In2Pd2AgNi [P3m1], biaxially strained by +2% in the (11-20) plane; TM; calculated energy gap: 0.00 eV